Simulation summary

Calculations on orthorhombic Cr1 Ru5 Ti6 in Immm with r2SCAN yield a magnetic moment of 0.11 μB/atom. With r2SCAN, we obtain for rhombohedral La3 Ni8 Rh1 in R-3m a magnetic moment of 0.15 μB/atom. With r2SCAN, we obtain for orthorhombic Ba4 Nb4 O11 in Cmmm a magnetic moment of 0.00 μB/atom. Calculations on Li2BiPuO6 in R-3 with r2SCAN+U yield a magnetic moment of 0.00 μB/atom.